Simulation summary

crystal & symmetry & system & method & remark & result \\
\hline
bare Al(111) & - & ordered monolayer of the amine C4H11N (R-NH2 → RNH2*, R = butyl), 4.15 molecules per nm², 2 per cell & BEEF-vdW on rev-vdW-DF2 geometries & not checked against measurements & WF of the uncoated surface 4.27 eV \\
molybdenum monophosphide & P-6m2, no. 187 & In diffusion by exchange with a vacancy, Mo-substitutional, in a pair with V_Mo, rich limits at Δμ$_{i}$ = 0 or zero vacancy formation energy, whichever is reached first, without other compounds & PBEsol on r2SCAN geometries & the same calculation in r2SCAN missed its lab check; a structure wasn't relaxed in its final electronic state; a saddle isn't fully relaxed; diffusion in real samples may be far faster & E$_{a}$ for diffusion, equilibrium c$_{v}$, Mo-rich 6.15 eV; E$_{a}$ for diffusion, equilibrium c$_{v}$, P-rich 4.62 eV \\
monoclinic ZrO2 & P21/c & Ag on Zr's site, net spin 0 μB at charge -1 and 1 μB at charge -2 & HISS & the host also self-traps holes; such values missed their lab check & vertical transition energy for radiative hole capture, initial charge state -2 1.08 eV; vertical photoionization energy for hole emission from charge state -1 3.80 eV \\
H-terminated Si(100)-(2×1) (one H per dimer atom) & - & band of the symmetric stretch of H bonded to Ru and Si (mixed with the antisymmetric stretch of H bonded to Ru and Si; one mode per cell) at the reacting site after the step Si-H* + Ru(EtCp)(dmpd) → Si-Ru(EtCp)* + Hdmpd (dmpd = 2,4-dimethylpentadienyl), in-plane cell area of 1.2 nm² & PBEsol & not checked against measurements; the product may have lower forms & IR intensity per cell with the field normal to the surface 5.2 km/mol \\
amorphous In-Ga-O with In:Ga = 3:1 & - & In atom (bonded to 5 O at 2.08 to 2.19 Å), defect-free, melt-quenched sample 5 & r2SCAN with semicore states & such values missed their lab check, which had only other elements; a learned potential made the glass & ¹¹⁵In nuclear quadrupole coupling constant (C_Q) 242 MHz \\
surface reaction CHC(O)CCHCO_ads → CHCC(CH)O_ads + CO_ads over Ir(100) & - & - & optB88-vdW//rev-vdW-DF2 & not checked against measurements & reaction energy with each species adsorbed separately -0.91 eV \\
a-HfO$_{2}$ (6.7 OH/nm²) & - & Hf atom (in C6H16HfN2; bonded to 2 N, and to 3 O of the surface) of the adsorbed product of the step O-H* + O-Hf(NEtMe)3* → (O)2Hf(NEtMe)2* + HNEtMe (earlier: Hf(NEtMe)4 binds at O-H and loses NEtMe as HNEtMe), at a coverage of 0.84/nm² & r2SCAN ΔSCF on r2SCAN+rVV10 geometries & its lab check passed, but had no case like this; one small patch, and a learned potential made the glass; its calibration, in a metal, may not carry over; the product may have lower forms; less sure for a transition metal in a compound & Hf 4f7/2 binding energy (referenced to the vacuum level of the adsorbate-free surface, calibrated to one measured line) 20.18 eV \\
amorphous form of Ga$_{2}$O$_{3}$ & - & O atom (neighbours Ga at 1.86 Å (which has 4 O), Ga at 1.91 Å (4 O), Ga at 2.06 Å (4 O); 5.71 Å from the defect) at an O vacancy holding one H (charge 0; as H on metal; the missing O was bonded to 3 Ga; nearest metals Ga at 1.5 Å, Ga at 2.0 Å, Ga at 3.0 Å, Ga at 3.2 Å and Ga at 3.3 Å) & r2SCAN & a learned potential made the glass; this form is never the stable one in HSE06 & integrated s spin density within the atom's PAW sphere 0.020 electrons; on-site p spin magnetisation within the PAW radius 0.064 electrons \\
bixbyite In2O3 & Ia-3 & Hf on In's site next to interstitial O, charge 0, spin 1/2, on the In site with 6 O at a mean 2.19 Å, about C1 symmetry & DD-PBE0 on HSE06 geometries & this charge is never the stable one & net unpaired spin on all hafnium atoms combined -0.02 electrons; net unpaired spin on all indium atoms combined -0.01 electrons; net unpaired spin on all oxygen atoms combined 1.03 electrons \\
GaMe3 adsorbed on bare monoclinic WO3(001) & - & molecular adsorbate, areal density 0.92 nm⁻² & HSE06-D3//r2SCAN+rVV10 & not checked against measurements; at best metastable, as a reacted form is lower in r2SCAN+rVV10 & binding energy to the surface (negative if bound) -0.82 eV \\
amorphous LaAlO$_{3}$ network & - & one H2 molecule, lowest-energy site in one cell, centered 2.58 Å from the nearest atom of the pristine glass, shortest contact H–O 2.27 Å & r2SCAN on r2SCAN+rVV10 geometries & not checked against measurements; a learned potential made the glass & incorporation energy relative to the isolated gas species (negative if bound) 0.06 eV \\
yttrium interstitial in amorphous Hf$_{41}$Si$_{11}$N$_{48}$ & - & atom relaxed after insertion at the largest voids, unweighted mean over sites & r2SCAN & a learned potential made the glass & atoms-in-molecules (AIM) charge on Y in its relaxed site 1.83 e; atoms-in-molecules (AIM) volume of Y at its stable site 13.5 Å^3; magnetic moment of Y at rest 0 μB; nearest-neighbour distance from Y at its equilibrium position 2.25 Å \\
Nb (110) surface, no adsorbates & - & etch step NF3(g) → 3 F (each on 3 Nb) + N (on 3 Nb) (NF3 breaking its N-F bond), surface area of 1.23 nm² per cell & rev-vdW-DF2//r2SCAN+rVV10 & not checked against measurements & initial-state adsorption energy E$_{ads}$ (negative values indicate binding) -0.25 eV; reaction energy referenced to the separated reactants -14.23 eV \\
MgZnO$_{2}$ (Pmc21) with 12.5% of the Mg sites occupied by Ce (2.6×10²¹ cm⁻³) & - & ordered alloy, neutral dopants in a periodic supercell, undoped r2SCAN lattice parameters, without SOC & LAK on r2SCAN geometries & the same calculation in HSE06 missed its lab check; the mass is rough, as the band is strongly mixed & electron conductivity effective mass 0.723 m_e; unscreened Drude plasma energy 2.25 eV \\
second transition state in the aqueous cleavage of the Si-O bond of Si(CH2Cl)(CH3)2-OSiH3 (a cluster model of a silylated oxide or low-k film) by F⁻ & - & 3 further explicit waters, etchant at 1 mol/L, associative path; at this point: Si-O breaks & B3LYP-D4/C-PCM & - & Si–O distance to the leaving group 2.385 Å; unsigned wavenumber of the imaginary mode 91 cm⁻¹ \\
antiferrodistortive strontium titanium trioxide & - & missing Ti atom, spin magnetic moments of 1 and 0 μB in charge states -3 and -4, respectively & r2SCAN & one charge is never the lowest (negative U); one charge would lose its carrier to a band; depends on the cell's size; the host itself traps this carrier about as well; may include a distortion of the host itself; this method missed its lab check & charge-state transition level (-3/-4) referenced to the VBM -0.04 eV; charge-state transition level (-3/-4) under the CBM 2.34 eV \\
(110)-oriented SrZrO$_{3}$/BaZrO$_{3}$ perovskite superlattice & - & alternating 1 and 1 cation layers, zero stress, P42/nmc, pseudocubic a ≤ b, monodomain at 0 K, clamped & r2SCAN+rVV10 with PBEsol's Born charges and ε∞ & not checked against measurements; functionals disagree on whether it's polar & mean static dielectric constant ε$_{0}$ 70.2; static permittivity ε$_{⊥}$ perpendicular to the layers 41.7; a-axis static dielectric constant 41.7; static relative permittivity along the b axis 41.7; static permittivity ε$_{c}$ 127 \\
Mo & Im-3m & ordered alloy with Ta on 1 of 16 Mo sites, neutral Mo15Ta cell of symmetry Pm-3m & PBEsol & - & mean a-axis lattice parameter in terms of the host cell 3.139 Å \\
amorphous SiO2 with 4.1 OH per nm² & - & reaction O-H* + O-B(OEt)2* → (O)2B(OEt)* + EtOH (later ligand exchange; following O-H* + B(OEt)3 → O-B(OEt)2* + EtOH; the grafted B is bonded to one O of the surface), 1.45 nm² cell & r2SCAN+rVV10 & not checked against measurements; one patch of a glass that a learned potential made & ΔE$_{rxn}$ (to separated products) 1.04 eV; reaction energy excluding product desorption 0.63 eV; volatile by-product desorption energy 0.42 eV \\
magnesium monoxide & Fm-3m, no. 225 & H interstitial paired with a Li-on-Mg substitution, charge 0, atom: O with 1 H at 0.98 Å, 5 Mg at 2.14 to 2.24 Å and 1 Li at 2.48 Å, 1.0 Å from the defect & PBEsol ΔSCF on r2SCAN geometries & such values missed their lab check & O 1s core-electron binding energy shift (ΔCEBE) relative to the pristine lattice 2.38 eV \\
SiC & F-43m & interstitial B at the C core of the 90° Shockley partial, Burgers vector 1/6⟨112⟩, line along ⟨110⟩, glide plane (111), core structure: glide set, with the double-period reconstruction, one defect per 12.3 Å of line & r2SCAN & - & nearest-neighbour distance of B in the bulk, charge state +3 1.74 Å; Löwdin charge of B in the bulk, charge state +3 0.20 e \\
amorphous In-Ga-Zn oxide (In:Ga:Zn = 3:2:1) & - & Zn atom (bonded to 4 O; 2.91 Å from the defect) at interstitial H (charge +1; as a hydroxyl; nearest metals Ga at 2.4 Å, Zn at 2.5 Å, Ga at 2.8 Å, Zn at 2.9 Å and Ga at 3.1 Å) & r2SCAN & not checked against measurements; a learned potential made the glass; without the cell's charged background, about 0.2 eV higher per unit of positive charge; with the core hole its sign may differ & Zn 1s XPS binding energy shift (initial-state approximation) referenced to the mean of all Zn sites in the defect-free film -0.08 eV; defect-induced initial-state shift in the Zn 1s binding energy of the same atom 0.15 eV \\
Hf$_{0.5}$Zr$_{0.5}$O$_{2}$ (polar orthorhombic, Pca2_1) with Ca on 3.12% of cation sites and O-site vacancies of which 1.56% of O sites are compensating and 1.56% uncompensated & - & 0 GPa, Zr$_{16}$Hf$_{15}$CaO$_{62}$ quasirandom supercell, single configuration, single domain, 1-axis on the long axis, 3-axis on the polarization vector as defined from cubic fluorite & r2SCAN+rVV10 & not checked against measurements & piezoelectric coefficient e$_{33}$ -1.12 C m⁻²; piezoelectric coefficient e$_{31}$ -1.04 C m⁻²; piezoelectric coefficient e$_{32}$ -1.28 C m⁻²; piezoelectric coefficient e$_{15}$ -0.04 C m⁻²; piezoelectric coefficient e$_{24}$ 0.78 C m⁻² \\
amorphous In-Zn-O with In:Zn = 5:1 & - & O atom (bonded to 1 In and 3 Zn; 3.86 Å from the defect) at interstitial H (charge -1; as a hydroxyl; nearest metals Zn at 2.5 Å, Zn at 2.7 Å, In at 2.8 Å, In at 2.8 Å and In at 2.9 Å) & HSE06 on r2SCAN geometries & such values missed their lab check; a learned potential made the glass; it may ionize in a larger cell; metals trap two of the electrons, and in HSE06 such forms are almost never as stable as charge +1 & nuclear quadrupole coupling constant C_Q of ¹⁷O -3.00 MHz \\